First-principles data

Task: estimate the HISS result for C_Si near the nitrided SiO2/4H-SiC(11-20) heterointerface (0.9 Å into the 4H-SiC from interface 1, at a site bonded to 1 C + 2 N + 1 O) (remark: one site in one model; shallow levels aren't counted).
Answer: stable charge with the Fermi level at the VBM of 4H-SiC 1 e and stable charge with the Fermi level at the CBM of 4H-SiC -1 e

Task: estimate the HSE06 result for the C interstitial near the Al2O3/4H-SiC(0001) interface (4.0 Å from interface 2 on the amorphous Al2O3 side, C face (000-1) of 4H-SiC, q = +2: 1 Al + 2 O bonds, q = -4: 5 Al bonds) (remark: one site in one model; shallow levels aren't counted; includes a wider rearrangement of the stack; the defect moves or rebonds away from this site; its depth differs with its charge).
Answer: stable charge with the Fermi level at the VBM of 4H-SiC 2 e and stable charge with the Fermi level at the CBM of 4H-SiC -4 e